WC gives hexagonal KLiSe (space group P-6m2) an electron effective mass of 0.28 m₀. DFT-r2SCAN gives orthorhombic MgCd2ZnTe4 (space group Pmm2) an electron effective mass of 0.13 m₀. SG4 predicts that rhombohedral Ba6MgZnSe8 (space group R32) has an electron effective mass of 0.79 m₀. GLLB-SC predicts that CdHgZn2Te4 (space group P-42m) has an electron effective mass of 0.06 m₀. HSE12 gives orthorhombic WSi3O8 (space group Immm) an electron effective mass of 1.80 m₀. DFT (LDA) predicts that monoclinic CuAl2Se3Br (space group Cm) has an electron effective mass of 0.18 m₀. DFT-PBEsol gives orthorhombic Al4ZrSiO10 (space group Amm2) (remark: doubtful) an electron effective mass of 2.58 m₀. r2SCAN+D4 gives rhombohedral Sb2S2Te (space group R-3m) an electron effective mass of 0.16 m₀. DFT-r2SCAN predicts that tetragonal Cs4KF5 (space group I4) has an electron effective mass of 0.44 m₀. DFT-PBEsol gives rhombohedral Ga2Al2P3N (space group R3m) (remark: doubtful: the gap is so narrow that the bands may be inverted) an electron effective mass of 0.14 m₀. DFT-r2SCAN predicts that BaSrCdF6 (space group Imm2) has an electron effective mass of 0.59 m₀. DFT-PBEsol gives cubic Ba3SnTe4 (space group Pm-3m) an electron effective mass of 0.14 m₀.